compound, space group, method, remark, ΔE_mix vs. Immm Ca2Pt2Ga and Immm Sr2Pt2Ga [meV atom⁻¹]
CaGaPt2Sr, C2, WC, doubtful: it includes the strain energy of another functional's geometry, 8.287